Simulation summary

PET-MAD-S 1.6+D3(BJ) (machine-learned potential) gives Ga6Al2Se5S3 (space group P3m1) (at 4 GPa) an average volume per atom of 21.3 Å^3/atom.